Computed values

crystal; space group; theory; remark; net magnetization [μB/atom]
Dy6ErS8; Fm-3m; DFT-r2SCAN; 4f moments left out; 0.00
Ba3Al6Ge2O16; P1; DFT-r2SCAN; -; 0.00
CuCdBS3; Cc; r²SCAN+rVV10; -; 0.00
HfOBr2; Immm; DFT-r2SCAN; -; 0.00
CoNi2Sb3; R-3c; DFT (LDA); -; 0.00
HfTiPt4Zn2; P4/mmm; DFT-r2SCAN; -; 0.00
beta-PtI2; P2_1/c; DFT-r2SCAN; -; 0.00
Li2Cu6Ti3GeO12; P-1; r²SCAN+U; -; 0.00
SnGe7Te8; R3m; r²SCAN+rVV10; -; 0.00
HfNb4Mo; P-3m1; DFT-r2SCAN; -; 0.00
AgAsS; Pnma; DFT-r2SCAN; -; 0.00
CuSiTe2; C2/m; r²SCAN+rVV10; -; 0.00